Q: What does RPBE//rev-vdW-DF2 give for the reaction Mo(NH2)Cl* → Mo(HCl)(NH)* on Mo/N-terminated β-Mo2N(001) (remark: this method puts whole depositions too far uphill; the program warned about an electronic state)?
A: The energy of reaction with all species adsorbed separately is 2.58 eV.

Q: What does r²SCAN+rVV10 give for the reaction MoCl5 → MoCl4* + Cl* at a full inhibitor layer of aniline (bound by aniline + OH* → C6H6N* + H2O; 4.2 per nm²), less one molecule per cell, on amorphous HfO2 film surface with an areal OH density of 6.7/nm² (1.19 nm² cell) (remark: not checked against measurements; in the adsorbed product the ligand only bridges to the surface; one patch of a glass that a learned potential made)?
A: The reaction energy before product desorption, relative to the separated reactants is -1.26 eV.

Task: estimate the RPBE//rev-vdW-DF2 result for the surface step NH3* + Br* → NH2* + HBr* on the Al/Sc-terminated (111) face of Al3Sc (remark: not checked against measurements).
Answer: energy of reaction with all species adsorbed separately 1.49 eV

Q: What does r²SCAN+rVV10//rev-vdW-DF2 give for cleavage of iodine from surface-bound Al(CH3)ClI, with Al(CH3)Cl and I both staying adsorbed, on Al3Ti(110) terminated by aluminum (remark: this method puts whole depositions too far uphill)?
A: The energy of reaction with all species adsorbed separately is 0.04 eV.